DFT results

formula  space group  system  functional  remark  result
Tl2Te3  C2/c  (001) surface, ending in half a plane of Te over Te and Tl  r2SCAN+rVV10  -  outer atoms move out from slab middle (Te) -0.14 Å
rock salt SrSe  -  (210) facet, terminated by a half-occupied layer of SrSe, with SrSe beneath, from the bulk band edges  r2SCAN+rVV10  -  ionization potential 4.84 eV
AcBi3S6  P21/m  S vacancy, site 2e at 0.1 0.25 0.93  DFT-HSE06  further charges may be stable  transition level above valence band (+2/0) 1.18 eV; transition level below conduction band (+2/0) 0.86 eV
stibnite Sb2S3  -  substitutional P impurity at the S site (P_S), site 4c at 0.38 0.25 0.56  r2SCAN+rVV10 with HSE06 band edges  -  zero phonon line (electron capture at charge 0) 1.40 eV; relaxation energy (electron capture at charge 0) 0.45 eV; mean phonon energy (electron capture at charge 0) 19 meV; lower bound on the Huang Rhys factor (electron capture at charge 0) 24.0; classical barrier to nonradiative capture (electron capture at charge 0) 0.50 eV; emission peak if radiative (electron capture at charge 0) 0.95 eV